Calculated properties

- RbAgF6 (space group R-3): r2SCAN calculated band gap 2.07 eV
- RbBaNbSe4 (space group P2_1/m): PBE calculated band gap 1.77 eV
- Cs3TaTe4 (space group I-43m): HSE06 calculated band gap 2.22 eV
- K2SbAs3Te2 (space group P-1): HSE06 calculated band gap 1.47 eV
- Cs2LiGaF6 (space group P-3m1): HSE06 calculated band gap 8.81 eV
- LuOF (space group R-3m): HSE06 calculated band gap 6.87 eV
- Hg2CdTe3 (space group R3m): HSE06 calculated band gap 0.36 eV
- TiSe2S (space group P2_1/m): HSE06 calculated band gap 0.63 eV